Computed values

* TaAs₂ [P4/nmm]: PBEsol N(E) within ~0.2 eV of E_F 0.351 states/eV per atom, Drude plasma energy ħω_p averaged over directions 4.819 eV, free-carrier plasma energy in the ab plane 5.516 eV, Drude ħω_p (c-axis component) 2.967 eV, orientation-averaged ρλ product 14.71 10⁻¹⁶ Ω m², ρλ figure of merit for basal-plane transport 11.77 10⁻¹⁶ Ω m²
* Ti₆In₂P [P-62m]: PBEsol N(E) within ~0.2 eV of E_F 0.832 states/eV per atom, Hill shear modulus 54.76 GPa, Young's modulus (Voigt–Reuss–Hill average) 142.4 GPa, elastic stiffness constant C11 189.8 GPa, elastic stiffness constant C12 75.77 GPa, elastic stiffness constant C13 97.83 GPa
* Hf₄CN₃ [Pm-3m]: MS0 N(E) within ~0.2 eV of E_F 0.257 states/eV per atom
* CoNiCuSn₂ [P3m1], -2% (11-20) biaxial strain: PBEsol N(E) within ~0.2 eV of E_F 0.553 states/eV per atom, strain energy 9.777 meV per atom, average of the two in-plane principal stresses (tension taken as positive) -5.320 GPa
* BaNi [P6₃/mmc]: r2SCAN N(E) within ~0.2 eV of E_F 0.751 states/eV per atom
* Ni3Sn [I4/mmm], -3% biaxial strain in the (110) plane: HISS N(E) within ~0.2 eV of E_F 0.344 states/eV per atom, ⟨v_F⟩ 7.934 10⁵ m/s, strain energy 16.74 meV per atom, average of the two in-plane principal stresses (tension taken as positive) -6.234 GPa
* Hf₃Se [Cmcm]: LDA N(E) within ~0.2 eV of E_F 0.622 states/eV per atom
* RhGeO₄ [Cmmm], ε = +2% along [010], all other strain components zero: vdW-DF3-opt1 N(E) within ~0.2 eV of E_F 0.510 states/eV per atom, strain energy 6.555 meV per atom, uniaxial stress σ (positive in tension) 9.998 GPa
* TiCuAl₄ [P3m1]: WC N(E) within ~0.2 eV of E_F 0.675 states/eV per atom
* ZrPd₂Ga [P6₃/mmc]: mBEEF N(E) within ~0.2 eV of E_F 0.570 states/eV per atom
* HfCuAl [Immm]: EV93 N(E) within ~0.2 eV of E_F 0.680 states/eV per atom
* WTaCu2 [P-6m2], on the lattice of TiTaCu2: r2SCAN N(E) within ~0.2 eV of E_F 0.700 states/eV per atom, ⟨v_F⟩ 4.410 10⁵ m/s, Drude plasma energy ħω_p averaged over directions 5.574 eV, free-carrier plasma energy in the ab plane 6.055 eV, Drude ħω_p (c-axis component) 4.456 eV, orientation-averaged ρλ product 8.448 10⁻¹⁶ Ω m²
* CaAlNi₄ [F-43m]: PBEsol+SOC N(E) within ~0.2 eV of E_F 0.768 states/eV per atom
* MoSi2-type Ti₂Pd, uniaxial strain ε = -2.25% along [100]: rev-vdW-DF2 N(E) within ~0.2 eV of E_F 0.688 states/eV per atom, ⟨v_F⟩ 3.831 10⁵ m/s, strain energy 4.121 meV per atom, uniaxial stress σ (positive in tension) -3.228 GPa
* ordered TiTa₀.₅Nb₀.₅N₂ [P3m1]: optB88-vdW N(E) within ~0.2 eV of E_F 0.417 states/eV per atom
* YNi2P2 [P-3m1], on the lattice of ScNi2P2: r2SCAN+rVV10 N(E) within ~0.2 eV of E_F 0.649 states/eV per atom